DFT results

N2O adsorbed on Si(100)-(2×1), with one NH2 and one H on each dimer, and every NH2 on the same side of the row, coverage 0.85 per nm², reacted: split into N2 (unbound) and O (on Si), 1 N-O bond opened by HSE06-D3//r2SCAN+rVV10 (remark: not checked against measurements; other products may be lower) -> adsorption energy of the reacted state relative to the gas-phase molecule (negative if exothermic) -4.90 eV